When the reaction Mo(CH2CHCH2)4(g) + 2 chd(g) → Mo(s) + 2 C6H6(g) + 4 CH3CHCH2(g) (chd: 1,3-cyclohexadiene) is calculated with ωB97M-V with measured sublimation enthalpies (remark: this method missed its lab check), the ΔH_298K for the reaction is -3.62 eV.
We ran ωB97M-V with measured sublimation enthalpies and rev-vdW-DF2's formation energy of the solid on the reaction Sc(MeCp)3(g) + 3 Al(CH3)3(g) → Al3Sc(s) + 3 cyclo[C(CH2)CHCHCHCH](g) + 9/2 C2H4(g) + 6 H2(g) (remark: this method missed its lab check) and found that its ΔH_298K for the reaction is 10.19 eV.
We ran ωB97M-V with measured sublimation enthalpies on the reaction Rh(EtCp)(cod)(g) + 15 HCOOH(g) → Rh(s) + 30 CO(g) + 51/2 H2(g) (cod: 1,5-cyclooctadiene) (remark: this method missed its lab check) and found that its ΔH_298K for the reaction is 24.12 eV.
We ran ωB97M(2) with measured sublimation enthalpies and rev-vdW-DF2's formation energy of the solid on the reaction CoCp(CO)2(g) + 4 SiH3Cl(g) → CoSi2(s) + 2 SiCl2(g) + 5/2 C2H2(g) + 2 CO(g) + 6 H2(g) (remark: the same calculation in ωB97M-V missed its lab check) and found that its ΔH_298K for the reaction is 8.77 eV.
When the reaction Ni(dmap)2(g) + Si2H6(g) → NiSi2(s) + CH3N(CH3)CH2C(CH3)O(g) + CH3CHCH2(g) + CH3NCH2(g) + 3 H2(g) + H2O(g) (dmap: 1-dimethylamino-2-propoxide) is calculated with ωB97M(2) with measured sublimation enthalpies and rev-vdW-DF2's formation energy of the solid (remark: the same calculation in ωB97M-V missed its lab check), the ΔH_298K for the reaction is 0.49 eV.
When the reaction MoOCl4(g) + 5 SiH3N(CH3)2(g) → MoSi2(s) + 5 CH3NCH2(g) + 2 SiCl2(g) + SiO(g) + 10 H2(g) is calculated with ωB97M-V with measured sublimation enthalpies and rev-vdW-DF2's formation energy of the solid (remark: this method missed its lab check), the ΔH_298K for the reaction is 5.12 eV.
We ran ωB97M-V with measured sublimation enthalpies and rev-vdW-DF2's formation energy of the solid on the overall reaction WO$_{2}$Cl$_{2}$ (g) + 5SiH$_{2}$I$_{2}$ (g) → WSi$_{2}$ (s) + SiCl$_{2}$ (g) + 2SiO (g) + 10HI (g) (remark: this method missed its lab check) and found that its ΔH_298K for the reaction is 7.25 eV.
When the reaction 2 Ru(acac)2(CO)2(g) + 9 SiH2Cl2(g) → Ru2Si3(s) + 6 SiCl2(g) + 6 C2H2(g) + 12 CO(g) + 14 H2(g) + 6 HCl(g) (acac: acetylacetonate) is calculated with CCSD(T) with measured sublimation enthalpies and rev-vdW-DF2's formation energy of the solid, the ΔH_298K for the reaction is 33.04 eV.
We ran ωB97M(2) with measured sublimation enthalpies on the reaction Cu(dmap)2(g) + H2(g) → Cu(s) + 2 Hdmap(g) (Hdmap: 1-dimethylamino-2-propanol, dmap: 1-dimethylamino-2-propoxide) (remark: the same calculation in ωB97M-V missed its lab check) and found that its ΔH_298K for the reaction is -1.18 eV.
When the reaction Ru(tmm)(CO)3(g) + 6 Al(CH3)3(g) → RuAl6(s) + CH3CCH(g) + 1/2 C2H2(g) + 3 CO(g) + 1/2 H2(g) + 18 CH3(g) (tmm: trimethylenemethane) is calculated with ωB97M-V with measured sublimation enthalpies and rev-vdW-DF2's formation energy of the solid (remark: this method missed its lab check), the ΔH_298K for the reaction is 32.97 eV.
We ran CCSD(T) with measured sublimation enthalpies on the reaction RuH2(PF3)4(g) + 4 N2O(g) → Ru(s) + 4 POF3(g) + H2(g) + 4 N2(g) and found that its ΔH_298K for the reaction is -13.73 eV.
We ran ωB97M-V with measured sublimation enthalpies and rev-vdW-DF2's formation energy of the solid on the reaction Ni(acac)2(g) + AlI3(g) + 5/2 H2(g) → NiAl(s) + 2 CH3CCC(CH3)O(g) + 2 H2O(g) + 3 HI(g) (acac: acetylacetonate) (remark: this method missed its lab check) and found that its ΔH_298K for the reaction is 4.68 eV.
When the reaction TaBr5(g) + 7/3 [AlI3]2(g) + 7 H2(g) → Al3Ta(s) + 5/3 AlBr3(g) + 14 HI(g) is calculated with ωB97M-V with measured sublimation enthalpies and rev-vdW-DF2's formation energy of the solid (remark: this method missed its lab check), the ΔH_298K for the reaction is 12.15 eV.
When the reaction Cu(P(CH3)3)(acac)(g) + 3/2 [AlI3]2(g) + 7/2 H2(g) → CuAl2(s) + Al(acac)I2(g) + P(CH3)3(g) + 7 HI(g) (acac: acetylacetonate) is calculated with ωB97M(2) with measured sublimation enthalpies and rev-vdW-DF2's formation energy of the solid (remark: the same calculation in ωB97M-V missed its lab check), the ΔH_298K for the reaction is 5.62 eV.
When the formation of solid PtSi from gaseous Pt(PF$_{3}$)$_{4}$ and SiH$_{4}$ with release of 4 PF$_{3}$(g) and 2 H$_{2}$(g) is calculated with ωB97M(2) with measured sublimation enthalpies and rev-vdW-DF2's formation energy of the solid (remark: the same calculation in ωB97M-V missed its lab check), the ΔH_298K for the reaction is 0.43 eV.
When the reaction IrCl(CO)3(g) + 1/2 SiH4(g) → Ir(s) + 1/2 SiCl2(g) + 3 CO(g) + H2(g) is calculated with ωB97M-V with measured sublimation enthalpies (remark: this method missed its lab check), the ΔH_298K for the reaction is 0.97 eV.